Computed values

We ran r²SCAN, from the optical spectrum on CaTm5MgS8 (calcium thulium magnesium sulfide) [Immm] and found that its plasma frequency of the conduction electrons is 4.20 eV.
We ran r²SCAN, from the optical spectrum on the Co-Ga compound Co2Ga3 [P-3m1] and found that its plasma frequency of the conduction electrons is 4.76 eV.
We ran PBEsol, from the optical spectrum on MgAl2Zr7N11 [Cm] (wavelength: 555, thickness: 200) and found that its plasma frequency of the conduction electrons is 2.96 eV.
We ran r²SCAN, from the optical spectrum on Cs6O (cesium oxide) [I4/mmm] and found that its plasma frequency of the conduction electrons is 1.93 eV.